First-principles data

r²SCAN gives Ru2N in Pnnm (on the lattice of Ru2C) a DOS within ~0.4 eV of EF of 0.847 states/eV per atom and a maximum phonon frequency at Γ (simulation cell) of 624.0 cm-1.
HLE17 gives Ga5AlPN5 in P3m1, No. 156 a DOS within ~0.4 eV of EF of 0.036 states/eV per atom.
r2SCAN+rVV10 gives YCoRuP2 in F222, No. 22 a DOS within ~0.4 eV of EF of 0.459 states/eV per atom and an YCo2P2–YRu2P2 mixing energy (I4/mmm endmembers as reference) of 59.36 meV atom⁻¹.
HSE predicts that Sr4AgAu3Bi4 in Cm, No. 8 has a DOS within ~0.4 eV of EF of 0.047 states/eV per atom.
r2SCAN+D3(BJ) predicts that ordered PtS0.75Se1.25 in P3m1, No. 156 (biaxially strained by +2% in the (0001) plane) has a DOS within ~0.4 eV of EF of 0.212 states/eV per atom, a strain energy per atom of 9.184 meV atom⁻¹ and a mean in-plane stress σ∥ (positive = tensile) of 3.667 GPa.
r2SCAN+D3(BJ)-ATM predicts that CaLa2InO in P4/mmm, No. 123 has a DOS within ~0.4 eV of EF of 0.531 states/eV per atom.
v2-sregTM gives Mn2NiPt9 in P-3m1 (+2.4% biaxial strain in the (0001) plane) a DOS within ~0.4 eV of EF of 0.939 states/eV per atom, a spin polarization ratio near the Fermi energy of -5.71 % and a largest local magnetic moment (spin contribution) of 3.793 μ_B.
optB88-vdW predicts that CrNi2Pd in P4/mmm has a DOS within ~0.4 eV of EF of 1.231 states/eV per atom, a spin polarization ratio near the Fermi energy of 62.97 % and a largest local magnetic moment (spin contribution) of 2.336 μ_B.
OFR2 predicts that MgCuO2 in Cmme, No. 67 has a DOS within ~0.4 eV of EF of 0.270 states/eV per atom.
rVV10 gives Sn4S2Se5Te in P3m1, No. 156 a DOS within ~0.4 eV of EF of 0.244 states/eV per atom.
rVV10 gives NiCoS2 in P-4m2, No. 115 (+0.5% [100] uniaxial strain) a DOS within ~0.4 eV of EF of 1.011 states/eV per atom, a maximum phonon frequency at Γ (simulation cell) of 320.6 cm-1, a largest local magnetic moment (spin contribution) of 1.311 μ_B, a strain energy per atom of 0.182 meV atom⁻¹ and a σ (uniaxial, tension positive) of 0.478 GPa.
When unstrained MnPd (CuAuI type, P4/mmm) is measured, the ordered moment is 4.4 μB (for Mn, 298 K, neutron diffraction). r2SCAN+SOC gives L10 MnPd (+1% [001] uniaxial strain) a DOS within ~0.4 eV of EF of 0.330 states/eV per atom, a largest local magnetic moment (spin contribution) of 4.133 μ_B and a highest atom-resolved orbital moment mL in absolute value of 0.005 μ_B.
LDA gives LiMgLaPd2 in F222, No. 22 a DOS within ~0.4 eV of EF of 0.443 states/eV per atom.
GGA-PBEsol gives CaCu2Si2 in Fmmm a DOS within ~0.4 eV of EF of 0.314 states/eV per atom, an arithmetic mean of the Voigt and Reuss shear moduli of 59.04 GPa, a Young's modulus E in the Hill approximation of 148.6 GPa, a maximum phonon frequency at Γ (simulation cell) of 414.1 cm-1, a Poisson's ratio (Hill) of 0.259 and a longitudinal wave velocity of the polycrystalline aggregate of 6.213 km s⁻¹.
AM05 gives Zr8Co2NiPd in P422 a DOS within ~0.4 eV of EF of 1.200 states/eV per atom.
r²SCAN gives Ti2Co3NiAl6 in I4mm (at 6 GPa) a DOS within ~0.4 eV of EF of 0.553 states/eV per atom.
r2SCAN+D3(BJ) gives Nb4ZrS9Te in P3m1, No. 156 a DOS within ~0.4 eV of EF of 0.499 states/eV per atom.
LDA gives β′-ZnCu a DOS within ~0.4 eV of EF of 0.233 states/eV per atom.
GGA-PBEsol gives CaCo2Si2 in I4/mmm, No. 139 a DOS within ~0.4 eV of EF of 0.500 states/eV per atom and a maximum phonon frequency at Γ (simulation cell) of 403.5 cm-1.
optB88-vdW gives TiCo3 in R-3m, No. 166 a DOS within ~0.4 eV of EF of 1.299 states/eV per atom, a spin polarization ratio near the Fermi energy of -44.59 % and a largest local magnetic moment (spin contribution) of 0.977 μ_B.
GGA-PBEsol gives Ti8Mo2NiPt in I4/mmm, No. 139 (biaxially strained by -0.75% in the (100) plane) a DOS within ~0.4 eV of EF of 1.272 states/eV per atom, a strain energy per atom of 1.150 meV atom⁻¹ and a mean in-plane stress σ∥ (positive = tensile) of -1.577 GPa.
PBEsol+D3(BJ) gives Al3N2P in P3m1, No. 156 a DOS within ~0.4 eV of EF of 0.075 states/eV per atom.
GGA-PBEsol predicts that MgFePt2 in P4/mmm, No. 123 (remark: doubtful: it relaxed to a cell whose proportions differ from the given one's by over 8%) has a DOS within ~0.4 eV of EF of 0.566 states/eV per atom, a spin polarization ratio near the Fermi energy of -43.81 % and a largest local magnetic moment (spin contribution) of 3.022 μ_B.
HSEsol gives BaZn2BiP in F222 a DOS within ~0.4 eV of EF of 0.213 states/eV per atom and a BaZn2Bi2–BaZn2P2 mixing energy (I4/mmm endmembers as reference) of 85.58 meV atom⁻¹.
MS1 predicts that Nb4Pt in Fmmm, No. 69 has a DOS within ~0.4 eV of EF of 0.961 states/eV per atom.
SG4 predicts that Ga2AlN2As in P3m1, No. 156 (at 2 GPa) has a DOS within ~0.4 eV of EF of 0.156 states/eV per atom.
GGA-PBEsol predicts that YMgB4 in P6/mmm (2 + 2 superlattice) has a DOS within ~0.4 eV of EF of 0.309 states/eV per atom.
LDA+SOC gives Ta4V3 in P6/mmm, No. 191 a DOS within ~0.4 eV of EF of 1.091 states/eV per atom.
MS2 gives V6Cr3Mo in Amm2, No. 38 a DOS within ~0.4 eV of EF of 1.181 states/eV per atom.
MS-PBEl gives CuAl2-type Ta2Ni a DOS within ~0.4 eV of EF of 0.886 states/eV per atom.
r2SCAN+rVV10 predicts that Ga2Al4N5P in P3m1 has a DOS within ~0.4 eV of EF of 0.046 states/eV per atom.
HSE predicts that Hf4PbSiAs6 in I-42m, No. 121 has a DOS within ~0.4 eV of EF of 0.343 states/eV per atom.